{"compound": "RbAgZrSe2S", "space_group": "P2_1/m", "method": "r2SCAN+rVV10", "V_zz at the Zr nucleus [×10²¹ V/m²]": -4.43, "electric field gradient asymmetry η at the zirconium nucleus": 0.65, "absolute value of eQV_zz/h at the zirconium nucleus [MHz]": 18.9, "highest ν_NQR(Zr) [MHz]": 5.29, "V_zz at the S nucleus [×10²¹ V/m²]": -1.90, "electric field gradient asymmetry η at the sulfur nucleus": 0.54}
{"compound": "KInGe2O6", "space_group": "C2/c", "method": "r2SCAN", "V_zz at the K nucleus [×10²¹ V/m²]": 2.00, "electric field gradient asymmetry η at the potassium nucleus": 0.36, "absolute value of eQV_zz/h at the potassium nucleus [MHz]": 2.91, "highest ν_NQR(K) [MHz]": 1.49, "V_zz at the In nucleus [×10²¹ V/m²]": 3.36, "electric field gradient asymmetry η at the indium nucleus": 0.92}
{"compound": "BaMn2O4(O2)2", "space_group": "Fddd", "method": "r2SCAN", "V_zz at the Ba nucleus [×10²¹ V/m²]": 17.3, "electric field gradient asymmetry η at the barium nucleus": 0.97, "absolute value of eQV_zz/h at the barium nucleus [MHz]": 98.9, "highest ν_NQR(Ba) [MHz]": 56.7, "V_zz at the Mn nucleus [×10²¹ V/m²]": 9.42, "electric field gradient asymmetry η at the manganese nucleus": 0.17}
{"compound": "LiTlGeF6", "space_group": "P312", "method": "r2SCAN", "V_zz at the Ge nucleus [×10²¹ V/m²]": 0.32, "electric field gradient asymmetry η at the germanium nucleus": 0.00, "absolute value of eQV_zz/h at the germanium nucleus [MHz]": 1.52, "highest ν_NQR(Ge) [MHz]": 0.254, "V_zz at the F nucleus [×10²¹ V/m²]": 13.0, "electric field gradient asymmetry η at the fluorine nucleus": 0.15}
{"compound": "Sc2TiInN", "space_group": "P4/mmm", "method": "r2SCAN", "V_zz at the N nucleus [×10²¹ V/m²]": -1.20, "electric field gradient asymmetry η at the nitrogen nucleus": 0.00, "absolute value of eQV_zz/h at the nitrogen nucleus [MHz]": 0.594, "highest ν_NQR(N) [MHz]": 0.446}
{"compound": "RhIrO4", "space_group": "I4_1md", "method": "r2SCAN", "V_zz at the Rh nucleus [×10²¹ V/m²]": 3.76, "electric field gradient asymmetry η at the rhodium nucleus": 0.42}
{"compound": "C19H16CrO3Si", "space_group": "P-1", "method": "r2SCAN+rVV10", "V_zz at the Cr nucleus [×10²¹ V/m²]": 3.27, "electric field gradient asymmetry η at the chromium nucleus": 0.22, "absolute value of eQV_zz/h at the chromium nucleus [MHz]": 11.8, "highest ν_NQR(Cr) [MHz]": 5.97, "V_zz at the Si nucleus [×10²¹ V/m²]": 2.90, "electric field gradient asymmetry η at the silicon nucleus": 0.85}
{"compound": "Y10Bi3Sb3", "space_group": "P-62m", "method": "r2SCAN+rVV10", "V_zz at the Bi nucleus [×10²¹ V/m²]": 16.3, "electric field gradient asymmetry η at the bismuth nucleus": 0.21, "absolute value of eQV_zz/h at the bismuth nucleus [MHz]": 166, "highest ν_NQR(Bi) [MHz]": 27.6, "V_zz at the Sb nucleus [×10²¹ V/m²]": 6.92, "electric field gradient asymmetry η at the antimony nucleus": 0.28}